Computed values

## Ra2TeF2 (I4/mmm)
r²SCAN results
average volume per atom: 29 Å^3/atom

## Nb2Ir2In (#127)
GGA-PBEsol results
average volume per atom: 17 Å^3/atom

## PdNi2Ge2Si (#99)
r2SCAN+rVV10 results
average volume per atom: 14 Å^3/atom

## Al5As3Se3 (#25)
PET-OMat-S (machine-learned potential) results
average volume per atom: 25 Å^3/atom